[DFT-r2SCAN] Cu2ZnSnSe4 [I-42m], Y substituting for Sn, 1 in 4: substitution energy E_sub = -2.98 eV
[DFT (LDA)] monoclinic sodium yttrium scandium selenide (Na2YScSe4) [#10], S at the Se position (next to 3 Na, 2 Sc and 1 Y), 12.5% S doping: calculated largest gap near EF = 1.444 eV, calculated ε(lowest unoccupied) − ε(highest occupied) = 1.444 eV